DFT results

Task: estimate the DFT (r2SCAN) result for MnSiN2 (manganese silicon nitride) (Pna2_1) (+1% biaxial strain in the (010) plane).
Answer: net magnetic moment 0.00 μB per atom

Q: What does LAK give for F6 K1 Rb2 V1 (Fm-3m) (-3.6% uniaxial strain along [111])?
A: The net magnetic moment is 0.20 μB per atom.

Task: estimate the DFT (PBE) result for Cr1 Sn2 (P6_422) (remark: not the ground state).
Answer: net magnetic moment 1.05 μB per atom

Q: What does DFT (PBEsol) give for Gd1 In1 Mn1 O4 (I4mm)?
A: The net magnetic moment is 1.47 μB per atom.

Q: What does DFT (PBE) give for Co2Pt2PdNi (C2/m) (-1% biaxial strain in the (001) plane)?
A: The net magnetic moment is 0.93 μB per atom.

Task: estimate the DFT (PBE) result for Mn1 Zn3 (Pm-3m) (remark: not the ground state).
Answer: net magnetic moment 0.65 μB per atom

Q: What does DFT (PBE) give for Co1 Cu3 (I4/mmm)?
A: The net magnetic moment is 0.36 μB per atom.

Q: What does DFT (PBEsol) give for Fe3SO6 (R3) (at 5 GPa)?
A: The net magnetic moment is 0.40 μB per atom.

Task: estimate the DFT (PBEsol) result for Re1 S7 Te1 Ti3 (P3m1).
Answer: net magnetic moment 0.00 μB per atom

Q: What does DFT (PBEsol) give for Cr1 Ni1 Te2 (P-3m1) (+1.5% uniaxial strain along [11-20])?
A: The net magnetic moment is 0.67 μB per atom.

Q: What does DFT (PBE) give for Fe (iron) (Fm-3m) (remark: doubtful)?
A: The net magnetic moment is 1.03 μB per atom.
Experimentally, Fe (Im-3m) has a saturation moment per atom of 2.22 μB (ground state).

Q: What does DFT (PBEsol) give for Fe2 Ga1 Mn1 (I4/mmm) (+2.25% biaxial strain in the (001) plane, other dimensions held)?
A: The net magnetic moment is 0.00 μB per atom.